Simulation summary

1. rhombohedral ZnCaBr₂ in R3̄m, #166: DFT-LDA (remark: doubtful: it relaxed to a cell whose proportions differ from the given one's by over 8%) bulk modulus 13 GPa